Simulation summary

3-monolayer-thick MoS2 film stacked as AbA CaC AbA, stacking sequence read from the bottom up, capital letters denote anions by r2SCAN+rVV10 → in-plane lattice constant held at the single-layer value 3.171 angstrom, Δφ (electrostatic potential in vacuum, above minus below) 0.0 mV, out-of-plane 2D polarization (positive upward) 0.000 pC/m
4-layer stack of BN in Ab Bc Cb Ac stacking, stacking sequence read from the bottom up, capital letters denote anions by rev-vdW-DF2 (remark: not checked against measurements) → in-plane lattice constant held at the single-layer value 2.509 angstrom, layer-layer binding energy per vdW interface 21.05 meV Å⁻², Δφ (electrostatic potential in vacuum, above minus below) 0.0 mV, out-of-plane 2D polarization (positive upward) 0.000 pC/m
a 4-layer stack of WS2 in AbA CaC AcA CaC stacking, sites lettered from the bottom, anions in capitals by r2SCAN+rVV10 → in-plane lattice constant held at the single-layer value 3.173 angstrom